First-principles data

DFT (PBE) gives the (001) facet of cubic ScN (thickness t = 20.3 Å) a ⟨d_NN⟩ of 2.230 Å, a film thickness t from the outermost nuclear positions of 17.98 Å and a shortest nearest-neighbor distance of 2.185 Å.